amorphous SiO2 with a methylated surface, used as a model of SiOCH, having 2.8 Si-CH3 and 1.4 OH per square nanometer, reaction O-H* + RuCp2 → O-Ru(C5H5)* + CpH (RuCp2 = bis(cyclopentadienyl)ruthenium), surface cell area 1.45 nm², p = 10 Pa by transition-state theory on ωB97M-V//r2SCAN+rVV10 (remark: not checked against measurements; one patch of a glass that a learned potential made; the slab may have a lower form) → Arrhenius activation energy for product desorption into the gas phase at 250 °C 1.26 eV, log10 k_des (k_des in s⁻¹) for the gaseous product at 250 °C 6.4
amorphous Si3N4, surface groups: 4.3 NH2/nm² + 4.3 NH/nm², reaction N-H* + SiMe2Cl2 → N-SiMe2Cl* + HCl (SiMe2Cl2 = dichlorodimethylsilane), surface cell area 1.16 nm², p = 10 Pa by transition-state theory on r2SCAN+rVV10 (remark: not checked against measurements; its edge-sharing tetrahedra may be unusually reactive; one patch of a glass that a learned potential made; other bonds change too; the adsorbed by-product has given its proton to another atom; the slab has a lower form) → Arrhenius activation energy for product desorption into the gas phase at 250 °C 0.91 eV, base-10 logarithm of the Arrhenius A factor for release of the gaseous product from the surface, in s⁻¹, at 250 °C 15.9, log10 k_des (k_des in s⁻¹) for the gaseous product at 250 °C 7.2